We ran ωB97M-V//ωB97X-D3(BJ) on the gas-phase dissociation W(CO)4(NH3)⁻ → W(CO)3(NH3)⁻ + CO (remark: not checked against measurements) and found that its fragmentation energy at 0 K is 2.02 eV.